DFT results

| formula | symmetry | case | functional | remark | result | measured |
|---|---|---|---|---|---|---|
| ε-TaN | P-62m | B substituting for N, 1 in 18 | PBEsol | - | ΔE_sub 2.8 eV | - |
| (001) TiHfO4 surface | P2/c | 5.1 Å film | PBE | - | E_vac − E_VBM 6.1 eV | - |
| (111) antifluorite Be2B surface | Fm-3m | 7.9 Å film | PET-OMat-S (machine-learned potential) | - | surface energy per unit area 1.5 J/m^2 | - |
| AlTaCSi | R3m | Ga substituting for Si, 1 in 7 | PBE | - | D(E) averaged from about 0.4 eV below to about 0.4 eV above EF 0.280 states/eV per atom | - |
| La4N3H3 | P2/m | - | PBEsol | - | average distance from H to its 4 nearest neighbors 2.644 Å | - |
| delta-AuSn | P63/mmc | (10-10) surface, 7.5 Å film | r2SCAN | - | surface energy per unit area 0.6 J/m^2 | - |
| NiPtCo | P4/nmm | - | SevenNet-0 (machine-learned potential) | - | minimum optical phonon frequency ω_min at the Γ point (imaginary modes negative) 54.42 cm⁻¹ | - |
| (10-10) AlSc2 surface | P6_3/mmc | 8.4 Å film | LDA | doubtful: it includes the strain energy of another functional's geometry | surface energy per unit area 1.7 J/m^2 | - |
| Fe3Mn | P4/mmm | neutral Fe monovacancy (next to 8 Fe), 32-atom cell | PBEsol | - | average outward movement of the atoms coordinating the defect site -0.059 Å; largest displacement of a host atom 0.059 Å | - |
| Ag7Li | Fm-3m | Cu substituting for Ag (next to 12 Ag), 1 in 28 | PBE | - | D(E) averaged from about 0.4 eV below to about 0.4 eV above EF 0.282 states/eV per atom | - |
| CdZnSeTe | R3m | (11-20) surface, 6.4 Å film | r2SCAN | - | surface energy per unit area 0.4 J/m^2 | - |
| AlCuTi2 | P4/mmm | neutral Cu monovacancy, 32-atom cell, from the pure elements | PET-OMat-S (machine-learned potential) | - | formation energy E_f 1.5 eV | - |
| NbTaTe8 | P422 | - | r2SCAN | - | incompressibility 39 GPa | - |
| TaScO4 | C2/c | Zr substituting for Sc, 1 in 4 | r2SCAN | - | ΔE_sub 1.6 eV | - |
| Hf3ZrN4 | Pm-3m | O substituting for N (next to 6 Hf), 1 in 16 | r2SCAN | - | D(E) averaged from about 0.4 eV below to about 0.4 eV above EF 0.287 states/eV per atom | - |
| InGa2P3 | Cmc21 | - | PBE | doubtful | static εr 13 | - |
| Nb2RuTiO8 | C222 | - | r2SCAN | doubtful: it includes the strain energy of another functional's geometry | ΔH_mix relative to TiNbO4 (I-4m2) and RuNbO4 (I-4m2) -51.51 meV per atom | - |
| AuSe | C2/m | - | PBE | doubtful: it includes the strain energy of another functional's geometry | ΔEf -0.1 eV per atom | formation enthalpy = -1.9 kcal/mol (α, 298 K) |
| Ge3Si3N8 | Pm | - | r2SCAN | - | cell parameter a 7.810 Å; b-axis length 2.993 Å; lattice constant c 7.839 Å | - |
| (010) anticotunnite Na2S surface | - | 10.8 Å film | r2SCAN | - | E_vac − E_VBM 4.3 eV | - |
| TiMoS2Te2 | P3m1 | Sc substituting for Ti, 1 in 4 | rev-vdW-DF2 | - | cell parameter a 3.439 Å; lattice constant c 13.13 Å; average bond length at the dopant site (3 nearest neighbors) 2.448 Å; change in average atomic volume 1.205 % | - |
| (100) Ni2LuB2C surface | I4/mmm | 8.7 Å film | r2SCAN | - | D(E) averaged from about 0.2 eV below to about 0.2 eV above EF 0.553 states/eV per atom | - |
| Ca2N | R-3m | - | PBEsol | - | D(E) averaged from about 0.4 eV below to about 0.4 eV above EF 0.305 states/eV per atom | - |
| AlCo2 | P-3m1 | neutral Co monovacancy (next to 8 Co), 36-atom cell, Al-rich | SevenNet-0 (machine-learned potential) | - | formation energy E_f 1.3 eV | - |